Simulation summary

Q: What does DFT-PBEsol give for smithsonite (ZnCO3) (space group R-3c)?
A: The length of lattice vector a is 4.665 Å, the lattice constant c is 14.88 Å, the ρ is 4.454 g cm⁻³ and the mean nearest-neighbour (NN) spacing is 1.456 Å.
In experiments on ZnCO3 (R-3c), a = 4.66, c = 15.02 Å (smithsonite) and the density is 4.43 g/cm³ (calcite type).

Q: What does DFT-r2SCAN give for B1 CdO (+2.4% uniaxial strain along [111])?
A: The length of lattice vector a is 4.719 Å, the ρ is 8.121 g cm⁻³, the mean nearest-neighbour (NN) spacing is 2.360 Å, the shortest Cd–X distance (X in the first shell) is 2.360 Å, the longest Cd bond length in the first coordination shell is 2.360 Å and the avg. transverse strain εT is -0.797 %.
In the lab, unstrained CdO (cubic, Fm-3m) shows a = 4.695 Å and a density of 8150 kg/m³ (298 K).

Task: estimate the DFT-PBEsol result for α-Zr (space group P63/mmc).
Answer: length of lattice vector a 3.185 Å, lattice constant c 5.119 Å, ρ 6.736 g cm⁻³, mean nearest-neighbour (NN) spacing 3.152 Å, shortest Zr–X distance (X in the first shell) 3.152 Å and longest Zr bond length in the first coordination shell 3.185 Å
In experiments on Zr (P63/mmc), a = 3.231 Å (α, hP2) and the density is 6.49 g/cm³ (hcp, 298 K).

Q: What does DFT-r2SCAN give for W3Ag (space group Pm-3m)?
A: The length of lattice vector a is 3.990 Å, the ρ is 17.23 g cm⁻³ and the mean nearest-neighbour (NN) spacing is 2.822 Å.

Task: estimate the DFT-PBEsol result for chalcopyrite AlAgTe2.
Answer: length of lattice vector a 6.284 Å, lattice constant c 12.12 Å, ρ 5.414 g cm⁻³ and mean nearest-neighbour (NN) spacing 2.662 Å
In the lab, AlAgTe2 (I-42d) shows a = 6.309, c = 11.85 Å (chalcopyrite, 298 K).

Task: estimate the DFT-PBEsol result for InBN2 (space group P-4m2, no. 115) (-3% biaxial strain in the (001) plane).
Answer: length of lattice vector a 2.831 Å, lattice constant c 4.751 Å, ρ 6.699 g cm⁻³, mean nearest-neighbour (NN) spacing 1.752 Å, shortest In–X distance (X in the first shell) 2.108 Å and longest In bond length in the first coordination shell 2.108 Å

Task: estimate the DFT-r2SCAN result for cristobalite-type BAsO4 (+1.5% biaxial strain in the (001) plane).
Answer: length of lattice vector a 4.563 Å, lattice constant c 6.740 Å, ρ 3.544 g cm⁻³, mean nearest-neighbour (NN) spacing 1.509 Å, shortest B–X distance (X in the first shell) 1.472 Å and longest B bond length in the first coordination shell 1.472 Å
In experiments on unstrained BAsO4 (I-4), a = 4.458, c = 6.796 Å. In experiments on unstrained BAsO4 (tetragonal, I-4), the density is 3.64 g/cm³ (298 K).

Q: What does DFT-PBEsol give for MoWC (space group R3m, no. 160)?
A: The length of lattice vector a is 2.959 Å, the lattice constant c is 14.49 Å, the ρ is 13.22 g cm⁻³ and the mean nearest-neighbour (NN) spacing is 2.109 Å.

Q: What does DFT-PBEsol give for TaVC2 (space group P-6m2, no. 187)?
A: The length of lattice vector a is 3.578 Å, the lattice constant c is 4.233 Å, the ρ is 9.055 g cm⁻³ and the mean nearest-neighbour (NN) spacing is 2.066 Å.

Q: What does DFT-PBEsol give for Ga2AlNAs2 (space group I-4m2) (-1% biaxial strain in the (001) plane)?
A: The length of lattice vector a is 3.706 Å, the lattice constant c is 15.92 Å, the ρ is 5.017 g cm⁻³, the mean nearest-neighbour (NN) spacing is 2.238 Å, the shortest Al–X distance (X in the first shell) is 2.392 Å and the longest Al bond length in the first coordination shell is 2.392 Å.

Task: estimate the DFT-PBEsol result for AlBPSb (space group P3m1, no. 156) (at 3 GPa).
Answer: length of lattice vector a 3.712 Å, lattice constant c 6.284 Å, ρ 4.218 g cm⁻³, mean nearest-neighbour (NN) spacing 2.136 Å, shortest P–X distance (X in the first shell) 1.971 Å and longest P bond length in the first coordination shell 1.971 Å

Task: estimate the DFT-PBEsol result for InN.
Answer: length of lattice vector a 3.531 Å, lattice constant c 5.703 Å, ρ 6.947 g cm⁻³, mean nearest-neighbour (NN) spacing 2.152 Å, shortest In–X distance (X in the first shell) 2.152 Å and longest In bond length in the first coordination shell 2.161 Å
Measurements on it find a = 3.54, c = 5.7 Å and a density of 6810 kg/m³, or 6.81 g/cm³ (wurtzite, 300 K).